Calculated properties

Calculations on HfZr₂STe₅ (space group Cm, no. 8) with LDA yield an electronic DOS in a window of about ±0.2 eV centered on the Fermi energy of 0.249 states/eV per atom.
With WC, we obtain for AuSbO₂ (space group P6₃/mmc, no. 194) an electronic DOS in a window of about ±0.2 eV centered on the Fermi energy of 0.095 states/eV per atom.
Calculations on CaCo₅ (space group P6/mmm, no. 191) with SCAN yield an electronic DOS in a window of about ±0.2 eV centered on the Fermi energy of 0.790 states/eV per atom, a spin polarization near EF of -72.98 % and a largest on-site spin moment of 1.864 Bohr magnetons.
Calculations on HgSiSe (space group P3m1, no. 156) with HSE06 yield an electronic DOS in a window of about ±0.2 eV centered on the Fermi energy of 0.235 states/eV per atom and a mean magnitude of the group velocity on the Fermi surface of 9.483 10⁵ m/s.
With HISS, we obtain for Y₂CrNiGe₄ (space group Amm2, no. 38) (remark: not the ground state; doubtful: it relaxed to a cell whose proportions differ from the given one's by over 8%) an electronic DOS in a window of about ±0.2 eV centered on the Fermi energy of 0.219 states/eV per atom, a spin polarization near EF of 17.89 % and a largest on-site spin moment of 3.815 Bohr magnetons.
Calculations on LaPtSn₂ (space group P2₁/m, no. 11) with MN15-L yield an electronic DOS in a window of about ±0.2 eV centered on the Fermi energy of 0.354 states/eV per atom.
Calculations on CuScGaTe₄ (space group P222, no. 16) with TASK yield an electronic DOS in a window of about ±0.2 eV centered on the Fermi energy of 0.620 states/eV per atom.
With AM05, we obtain for NbPt₇ (space group Fm3̄m, no. 225) an electronic DOS in a window of about ±0.2 eV centered on the Fermi energy of 0.995 states/eV per atom.